Simulation summary

With B3LYP-D4/C-PCM with 12 explicit outer waters, we obtain for aqueous [ReO3Cl(H2O)2] (octahedral, singlet) a Re–Cl bond length (avg.) of 2.476 Å, a mean Re–oxo bond distance of 1.721 Å, a mean Re–O(water) bond distance of 2.220 Å, a number of H-bonds donated to outer-shell waters of 4 and a H-bond count with outer waters (solute as acceptor) of 3.